Calculated properties

With DFT (PBEsol), we obtain for the band of the wag of NH2 bonded to Hf and Si (one mode per cell) at the reacting site after the step N-Hf(NH2)(NEtMe)2* + NH3 → N-Hf(NH2)2(NEtMe)* + HNEtMe (earlier: Hf(NEtMe)4 binds at N-H and loses NEtMe as HNEtMe, then NH3 replaces the grafted group's NEtMe with NH2, releasing HNEtMe) on β-Si3N4(0001) (NH2: 6.0 nm⁻², NH: 6.0 nm⁻²) (slab model with a cell area of 1.5 nm²) (remark: such values missed their lab check in r2SCAN+rVV10; the product may have lower forms) a harmonic wavenumber of 786 cm-1. With PBEsol at r2SCAN's lattice, we obtain for Au_{Si}–Li_{i} in c-silicon (charge 0, C3v symmetry, atom: the defect's Li, with 9 Si and 1 Au as neighbours) (remark: the ground state's spin is unsure) a single-atom (Einstein) wavenumber (stiffest axis, with all other atoms held, 64-site cell, one k-point) of 430 cm-1. With r2SCAN+rVV10, we obtain for a shorted capacitor of wurtzite Ga0.67Sc0.33N (0001) between Hf-ended HfN(111) electrodes (8 cation planes thick, ordered alloy with zigzag chains of the rarer cation, rock-salt HfN strained to fit the film, single domain, at the interface that the polarization points away from) (remark: not checked against measurements; an interface reacted) an areal density of contacts from the film's Sc to the electrode's Hf of 14.1 per nm², a shortest length of contacts from the film's Sc to the electrode's Hf of 3.12 Å and a mean length of contacts from the film's Sc to the electrode's Hf of 3.47 Å. Calculations on an O atom (bonded to 2 Ga and 1 Zn; 2.76 Å from the defect) at an O vacancy with one H 2.2 Å away (charge -1; as H on metal; the missing O was bonded to 2 Ga and 1 Zn; the metals nearest to the vacant site are Ga at 1.2 Å, Zn at 1.9 Å, Ga at 2.4 Å, Ga at 2.7 Å and Zn at 3.1 Å) in amorphous oxide of Ga and Zn in the atomic ratio 2:1 with LAK on r2SCAN geometries (remark: such values missed their lab check; a learned potential made the glass; metals trap two of the electrons) yield a quadrupole coupling C_Q of ¹⁷O of 5.36 MHz. Calculations on the reaction Rh(acac)(cod)* → Rh(cod)* + acac* on Rh(211) precovered with 7.9 NH per nm² (1.78 nm² cell, acac: acetylacetonate, cod: 1,5-cyclooctadiene) with harmonic transition-state theory on rev-vdW-DF2 (remark: this method missed its lab check on clean surfaces' barriers; may be too fast, as any rise to the separated fragments isn't counted) yield a log10 of the forward rate constant in s⁻¹ (200 °C) of 3.0, a log10 of the forward rate constant in s⁻¹ (300 °C) of 4.7 and a log10 of the forward rate constant in s⁻¹ (400 °C) of 6.0. Calculations on the reaction WF6* + H* → WF5* + HF* on Si-terminated tetragonal WSi2(112) precovered with 7.2 H per nm² (1.24 nm² cell) with RPBE//rev-vdW-DF2 (remark: the layer rearranges into a higher form than its reference, and a lower one may exist; only an estimate, as no saddle converged) yield an activation barrier from the separately adsorbed reactants of 2.08 eV. With HSE06 (relaxed in HSE06) + transition-state theory with r2SCAN prefactors, we obtain for an O vacancy in amorphous In-Ga-Zn oxide (In:Ga:Zn = 1:1:2) (162-atom sample no. 4) (remark: a learned potential made the glass; not checked against measurements; corrected for the glass's own relaxation) an activation energy of the defect's diffusivity (charge +2, 100 to 400 °C) of 1.17 eV and a log10 of the diffusivity's Arrhenius prefactor in cm²/s (charge +2, 100 to 400 °C) of -2.1. With optB86b-vdW, we obtain for a bilayer of H-MoSeTe (Se-Mo-Te from the bottom) in AbA CaC stacking (sites labeled bottom to top, uppercase for anions and lowercase for cations) (remark: not checked against measurements; sensitive to the choice of valence shells) an energy relative to AbA BcB stacking of 8.85 meV per unit cell and an interlayer spacing between the facing atomic planes of 3.322 Å. With DFT (r2SCAN), we obtain for Mg on Al's site next to N on O's site in α-Al2O3 (R-3c) (charge +2, C1 symmetry, local vibrational mode: the only one) (remark: its lab check passed, but had no case like this; may lie within the host's longitudinal optical band) an isotope shift of the harmonic wavenumber (¹⁵N in place of ¹⁴N at the defect's N) of -16.9 cm-1 and an isotope shift of the harmonic wavenumber (¹⁸O in place of ¹⁶O at an O 1.49 Å from the defect's N) of -11.3 cm-1. Calculations on a Si atom (bonded to 1 O at 1.64 Å, 2 C at 1.90 to 1.98 Å and 1 Si at 2.40 Å; 1.9 Å from the defect's centre; 0.6 Å into the 4H-SiC from the interface at the Si face (0001) of 4H-SiC) at a C vacancy (charge -2; 1.3 Å into the 4H-SiC from the interface at the Si face (0001) of 4H-SiC) in a stack of SiO2 on the {0001} faces of 4H-SiC with hybrid DFT (HSE06) (remark: one small model of the interface) yield an intrinsic-atomic-orbital (IAO) charge of Si (ground state) of 0.88 e. Calculations on the reaction AlI* → Al* + I* on Al-terminated D023-ZrAl3(110) with r2SCAN+rVV10//rev-vdW-DF2 (remark: the same calculation in rev-vdW-DF2 missed its lab check) yield an activation barrier from the adsorbed reactant of 0.29 eV and an energy of the transition state relative to the gas-phase reactant of -2.19 eV. Calculations on Ga_{Hf}–V_{O} in ordered Hf0.5Zr0.5O2 (Pc, No. 7) (O site, CN = 2 Hf + 1 Zr, ⟨d⟩ = 2.11 Å, M = 1 μB (q = 0) and 0 μB (q = -1)) with hybrid DFT (HSE06) (remark: one charge is never the lowest (negative U); such energies were too low in their lab check) yield a vertical emission energy if radiative (electron capture at charge 0) of 0.69 eV and a vertical photoionization energy (electron release from charge -1) of 4.00 eV. Calculations on the gas-phase dissociation Ru(allyl)(CO)2 → Ru(allyl)(CO) + CO with CCSD(T)//ωB97X-D3(BJ) (remark: not checked against measurements) yield a bond dissociation energy at 0 K of 2.02 eV. Calculations on single-layer HfS2 stacked on polar single-layer CuBiP2S6 (√3×√3 on 1×1, 30° twist, polar layer lattice-matched by strain, its polarization P directed away from HfS2, contact at its Cu-free surface) with optB86b-vdW (remark: not checked against measurements; this method probably binds layers somewhat too strongly) yield an interlayer binding energy of 20.57 meV/Å². Calculations on *HCOOH → *COOH + *H on C6H6*-precovered Mo(110), 1.7 C6H6* nm⁻² (periodic surface cell of 1.75 square nanometres) with harmonic transition-state theory on rev-vdW-DF2 (remark: this method missed its lab check on clean surfaces' barriers; the barrier may be too high, as the path starts above the reactants' lowest state) yield a log10 of the forward rate constant in s⁻¹ (200 °C) of 11.0, a log10 of the forward rate constant in s⁻¹ (300 °C) of 11.5, a log10 of the forward rate constant in s⁻¹ (400 °C) of 11.8 and a log10 of the backward rate constant in s⁻¹ (300 °C, per site at unit coverages) of 5.5. With RPBE//rev-vdW-DF2, we obtain for the reaction Co(iPr-amd)2* → Co(CH3CH(CH3)NC(CH3)NC(CH3)CH3)(iPr-amd)* + H* on Co/Si-terminated CoSi(100) precovered with 10.2 H per nm² (1.56 nm² cell, iPr-amd: N,N'-diisopropylacetamidinate) (remark: the barrier may be far too high, as the path may not begin at the reactant's lowest pose; may be bound too weakly, as this method favours another spin) an energy of the transition state relative to the gas-phase reactant of 3.00 eV and an energy of the transition state less that on the clean surface, both relative to the gas of 2.42 eV.